Calculated properties

Crystal & Symmetry & Functional & Remark & ΔE relative to the P$\bar{6}$m2 configuration [meV/atom] \\
\hline
La2S2HF & Ama2 & HSE06 hybrid DFT & - & 0.312 \\
LiSr2AgP2 & Pmma & HSE06 hybrid DFT & doubtful: it includes the strain energy of another functional's geometry & -1.328 \\